DFT results

Task: estimate the r²SCAN+rVV10 result for Na2CeCdSe4 (P2/m).
Answer: hole mass (at 3° from the normal to the bc plane) 0.99 m_e, hole mass (along b) 1.2 m_e and hole mass (at 3° from c) 1.7 m_e

Task: estimate the DFT (r2SCAN) result for NiPd9Zn2 (P4/mmm).
Answer: site moments (Ni) 1.01 μB

Q: What does r²SCAN+rVV10 give for Sn3AsSe6 (P2_1/m)?
A: The formation energy is -0.33 eV/atom.

Task: estimate the r²SCAN+rVV10 result for Rb2LiCaI5 (Cmc2_1).
Answer: mean Bader basin volume (Rb) 29.5 Å³, mean Bader basin volume (Li) 4.2 Å³, mean Bader basin volume (Ca) 14.8 Å³ and mean Bader basin volume (I) 56.2 Å³